When the (010) surface of WSb2S [C2/m] (6.4 Å film) is calculated with DFT-LDA, the density of states N(E) averaged over approximately E<sub>F</sub> ± 0.2 eV is 0.408 states/eV per atom. When the (100) YbRu<sub>2</sub>Si<sub>2</sub> surface [I4/mmm, No. 139] (8.3 Å slab) is calculated with GGA-PBEsol, the density of states N(E) averaged over approximately E<sub>F</sub> ± 0.2 eV is 1.894 states/eV per atom. When Pd<sub>4</sub>Te [Fdd2, No. 43] is calculated with r2SCAN meta-GGA, the density of states N(E) averaged over approximately E<sub>F</sub> ± 0.2 eV is 0.629 states/eV per atom. When the (11-20) surface of ZnIr2Sn2 [P-3m1] (8.7 Å film) is calculated with HSE06 hybrid DFT, the density of states N(E) averaged over approximately E<sub>F</sub> ± 0.2 eV is 0.341 states/eV per atom. When Y<sub>3</sub>Rh<sub>2</sub>In [P4/mmm, No. 123] is calculated with vdW-DF2, the density of states N(E) averaged over approximately E<sub>F</sub> ± 0.2 eV is 0.573 states/eV per atom. When a (100) film of PdPb2 (about 14 Å thick, with In for the outermost Pb) is calculated with r2SCAN+SOC, the density of states N(E) averaged over approximately E<sub>F</sub> ± 0.2 eV is 0.531 states/eV per atom. When a (110)-cut slab of YSi<sub>2</sub> (~8 Å thick, outermost Y replaced by Lu) is calculated with HISS+SOC, the density of states N(E) averaged over approximately E<sub>F</sub> ± 0.2 eV is 0.356 states/eV per atom. We ran HSE06 hybrid DFT on the (101) TiNiSi<sub>2</sub> surface [P4/nmm, No. 129] (9.8 Å slab) and found that its density of states N(E) averaged over approximately E<sub>F</sub> ± 0.2 eV is 0.422 states/eV per atom.